{"formula": "monoclinic HfO2", "case": "carbon-on-oxygen substitution next to a tin-on-hafnium substitution (CO–SnHf), charge +1, spin 1/2, on the O site with 3 Hf at a mean 2.08 Å, about C1 symmetry, nucleus: O with 3 Hf at 2.10 to 2.16 Å, 2.72 Å from the atom with the most spin", "xc": "PBEsol on HSE06 geometries", "remark": "this charge is never the stable one", "¹⁷O isotropic hyperfine coupling constant [MHz]": -10.2, "anisotropic part b of the ¹⁷O hyperfine interaction (A∥ = a_iso + 2b) [MHz]": -6.00, "¹⁷O C_Q [MHz]": 0.99, "∫(ρ↑ − ρ↓) dV over the atom's Voronoi cell [electrons]": 0.041}
{"formula": "corundum (Al2O3)", "case": "lanthanum-on-aluminum substitution next to hydrogen in an interstitial position (La_Al–H_i), charge 0, spin 1/2, about C1 symmetry, nucleus: O with 4 Al at 1.87 to 1.97 Å and 1 H at 2.02 Å, 2.02 Å from the atom with the most spin", "xc": "PBEsol on HSE06 geometries", "remark": "this charge is never the stable one", "¹⁷O isotropic hyperfine coupling constant [MHz]": -40.2, "anisotropic part b of the ¹⁷O hyperfine interaction (A∥ = a_iso + 2b) [MHz]": -10.4, "¹⁷O C_Q [MHz]": 2.11, "∫(ρ↑ − ρ↓) dV over the atom's Voronoi cell [electrons]": 0.060}
{"formula": "ordered Hf0.5Zr0.5O2", "sg": "Pc", "case": "magnesium-on-hafnium substitution next to a titanium-on-hafnium substitution (MgHf–TiHf), polar orthorhombic phase, Hf and Zr in alternate (001) planes, charge -1, spin 1/2, about C1 symmetry, nucleus: O with 1 Mg at 2.10 Å, 1 Hf at 2.28 Å and 1 Zr at 2.29 Å, with the most spin", "xc": "DD-PBE0 on HSE06 geometries", "remark": "this charge is never the stable one", "¹⁷O isotropic hyperfine coupling constant [MHz]": -44.1, "anisotropic part b of the ¹⁷O hyperfine interaction (A∥ = a_iso + 2b) [MHz]": -126, "¹⁷O C_Q [MHz]": -14.5, "∫(ρ↑ − ρ↓) dV over the atom's Voronoi cell [electrons]": 0.852}
{"formula": "monoclinic ZrO2", "sg": "P21/c", "case": "Y on Zr's site next to Y on Zr's site, charge -1, spin 1/2, about C1 symmetry, nucleus: O with 1 Zr at 2.12 Å and 2 Y at 2.27 to 2.34 Å, with the most spin", "xc": "r2SCAN on HSE06 geometries", "remark": "this charge is never the stable one; in a test radical the isotropic part was over 25% off the all-electron value", "¹⁷O isotropic hyperfine coupling constant [MHz]": -81.1, "anisotropic part b of the ¹⁷O hyperfine interaction (A∥ = a_iso + 2b) [MHz]": -109}